DFT results

| crystal | case | functional | remark | result |
|---|---|---|---|---|
| Ta_6 cluster on the bare CoSi2(111) surface, Si-Co-Si trilayer termination | lowest flat-lying form | r²SCAN+rVV10 | the program warned about an electronic state | shortest Ta-Ta distance within the cluster 2.90 Å; shortest distance to a surface Si atom 2.41 Å; net Bader charge on the cluster 4.87 e; net Hirshfeld spin moment on the cluster 0.9 μB; adhesion energy against the free cluster frozen in this shape (positive if bound) 33.13 eV |
| Ta_2 adsorbed on TMS-functionalized α-cristobalite SiO2(101) (2.4 O-TMS and 2.4 OH groups per nm²) | lowest heaped or upright form | r²SCAN+rVV10 | may include a change of the surface itself; an atom lies within the surface | shortest Ta-Ta distance within the cluster 2.21 Å; shortest distance to a surface H atom 2.18 Å; net Bader charge on the cluster 0.33 e; net Hirshfeld spin moment on the cluster 1.7 μB; adhesion energy against the free cluster frozen in this shape (positive if bound) 1.40 eV |